the reaction HCl* + O* → OH* + Cl* on Ru(0001) by harmonic transition-state theory on rev-vdW-DF2 (remark: this method missed its lab check on barriers; a lower minimum lies just before the saddle) -> log10 of the forward rate constant in s⁻¹ (200 °C, per site at unit coverages) 13.0, log10 of the forward rate constant in s⁻¹ (300 °C, per site at unit coverages) 12.7, log10 of the forward rate constant in s⁻¹ (400 °C, per site at unit coverages) 12.5
reaction Al(N(CH3)2)(CH3)* → Al(CH3)* + N(CH3)2* on Mo(111) by harmonic transition-state theory on rev-vdW-DF2 (remark: this method missed its lab check on barriers) -> log10 of the forward rate constant in s⁻¹ (200 °C) 8.9, log10 of the forward rate constant in s⁻¹ (300 °C) 9.7, log10 of the forward rate constant in s⁻¹ (400 °C) 10.3, log10 of the backward rate constant in s⁻¹ (300 °C, per site at unit coverages) 9.3